Simulation summary

Compound, Space group, Case, Method, Remark, Result
La6RhTe2, P31m, "Hf-on-La substitution (Hf(La)) (14-fold site), 1 out of 18", DFT-PBEsol, -, DOS near EF (about ±0.4 eV) 0.997 states/eV per atom
Y3CoAl3Sn2, P-62m, "(10-10) facet, thickness t = 18.6 Å", DFT-PBEsol, -, workfunction 3.60 eV
ScOsGe, P-62m, "Si substituting for Ge (next to 6 Os and 3 Sc), 1 in 9", LAK, doubtful: it includes the strain energy of another functional's geometry, substitution energy -1.32 eV
YIrSi3, I4mm, "(100) surface, 6.2 Å film", MS-PBEl, -, workfunction 4.11 eV
K2AgAuS2, C2/m, -, PET-MAD-S 1.6 (machine-learned potential), -, E_form -0.86 eV/atom
Pt3Ag2, P1, "Li-on-Ag substitution (Li(Ag)) (site 3 of 4), 1 out of 12", r²SCAN+rVV10, -, substitution energy -1.14 eV
BaHfP2, R-3m, "(11-20) facet, thickness t = 3.9 Å", DFT-r2SCAN, -, nearest-neighbor distance averaged over all atoms 2.673 Å; film thickness (nucleus to nucleus) 2.557 Å; minimum distance between any two atoms 2.501 Å
Rb3NaMo2O8, P-3m1, "W-on-Mo substitution (W(Mo)), 1 out of 6", DFT-r2SCAN, doubtful, substitution energy -0.61 eV
CdZn7S7Se, Pm, "neutral S self-interstitial (S(i)), calculated in a cell of 32 atoms", r²SCAN+D3(BJ)-ATM, -, theoretical widest band gap in the vicinity of the Fermi level 1.924 eV; theoretical energy gap between occupied and unoccupied states 1.924 eV
Pt2PdSi4, R-3m, "neutral Si vacancy (6-fold site), 28-atom cell", DFT-r2SCAN, -, average outward displacement of the defect's nearest neighbors 0.118 Å; largest displacement of a host atom 0.184 Å
YInAlN3, P21, "neutral Al-on-Y antisite (Al(Y)), calculated in a cell of 36 atoms", DSH, -, theoretical widest band gap in the vicinity of the Fermi level 3.353 eV; theoretical energy gap between occupied and unoccupied states 3.353 eV
MgMoN2, P63/mmc, "W-on-Mo substitution (W(Mo)), 1 out of 8", LDA (VWN), -, theoretical widest band gap in the vicinity of the Fermi level 0.717 eV; theoretical energy gap between occupied and unoccupied states 0.717 eV
HfTaSe4, P-3m1, -, rev-vdW-DF2, -, DOS near EF (about ±0.4 eV) 0.358 states/eV per atom
CoPt2, I41/amd, "(001) facet, thickness t = 11.4 Å", DFT-r2SCAN, -, theoretical Eg 0.00 eV
PdCuZnAl, P4mm, "In-on-Zn substitution (In(Zn)), 1 out of 8", rev-vdW-DF2, -, DOS near EF (about ±0.4 eV) 0.279 states/eV per atom
Ti4CO5, C2/m, "(100) facet, thickness t = 12.2 Å", HISS, -, theoretical Eg 0.00 eV
BaSr2Zn4, Immm, -, DFT-r2SCAN, -, E_form -0.19 eV/atom
Mg4Rh2Ag3, P-3m1, -, DFT (LDA), doubtful: it includes the strain energy of another functional's geometry, E_form -0.31 eV/atom
Rb2TeO2F4, C2/m, "(110) surface, 15.6 Å film", HISS, -, theoretical minimum direct energy gap 6.234 eV
In3Al2PSb4, Cm, "Ga-on-In substitution (Ga(In)) (site 2 of 3), 1 out of 9", optB88-vdW, -, theoretical energy gap between occupied and unoccupied states 0.172 eV
ZrRhAs, F-43m, "(110) surface, 4.3 Å film", DFT (LDA), -, E_vac − E_CBM 3.91 eV
CoPdGe2Si2, R3m, "(11-20) surface, 7.9 Å film", MACE-MPA-0 (machine-learned potential), -, surface energy 1.00 J/m2
magnesium cyanamide (MgCN2), R-3m, "Pd-on-Mg substitution (Pd(Mg)), 1 out of 16", DFT-r2SCAN, -, net magnetic moment of the simulation cell (spin only) 1.999 μB; maximum local spin moment 1.200 μB
HfTiGe, P4/nmm, "neutral Ge vacancy (V(Ge)), calculated in a cell of 24 atoms", DFT-r2SCAN, -, DOS near EF (about ±0.4 eV) 0.815 states/eV per atom
FeCoNi, Pnma, "(001) facet, thickness t = 14.9 Å", HISS, doubtful, workfunction 4.00 eV
CaPdAl6, P4/mmm, -, DFT-r2SCAN, -, DOS near EF (about ±0.4 eV) 0.267 states/eV per atom
InCoSb, F-43m, -, MS0, -, DOS near EF (about ±0.4 eV) 0.638 states/eV per atom
ikunolite (Bi4S3), R-3m, "Te-on-S substitution (Te(S)) (6-fold site), 1 out of 12", r²SCAN+D3(BJ), -, "a-axis lattice constant 4.187 Å; lattice parameter c 40.07 Å; ⟨dNN⟩ (dopant site, 6-fold coordination) 3.122 Å; per-atom volume change ΔV/V0 1.572 %"
MgCo2O3, Immm, -, DFT (LDA), not the ground state, DOS near EF (about ±0.4 eV) 1.047 states/eV per atom; maximum local spin moment 2.515 μB
MnFe4Al3, P4/mmm, "(110) facet, thickness t = 7.9 Å", DFT-PBEsol, -, surface energy 2.49 J/m2
Ag2Cu, P-3m1, "neutral Cu vacancy (V(Cu)) (12-fold site), 36-atom supercell, Cu-rich conditions", PET-OMAD-S (machine-learned potential), -, formation energy 1.01 eV
BaBi2O6, Fddd, -, MACE-MPA-0 (machine-learned potential), -, E_form -1.51 eV/atom